DFT results

formula	space group	case	functional	work function [eV]
Y2AgTl	Fm-3m	(110) surface	r²SCAN	3.65
Mg₆AuIn₃	P2₁/m	(102̄) slab	r²SCAN	3.78
Sc5HfC4	C2/m	(401) surface	r²SCAN	3.27
LaCdO	P4/nmm	(102) slab	r²SCAN	2.53
La₂Sc₃Ga₄	P2₁/c	(100) slab	r2SCAN+rVV10	3.90
Y₃SiN₂	Pmmn	(102) slab	r2SCAN+rVV10	2.98
CeZn₂Al₂	I4/mmm	(112) slab	r²SCAN	3.74
Ni8Ir2Ge	C2/m	(001) surface	r²SCAN	4.63
YMn2Ge2	I4/mmm	(112) surface	r²SCAN	4.18
ZrAl₂Ge	I4/mmm	(110) slab	GGA-PBEsol	4.09
ScAgAl₅	P4/mmm	(112) slab	r²SCAN	4.45
Heusler Co₂FeGe	-	(331) slab	r2SCAN+rVV10	4.36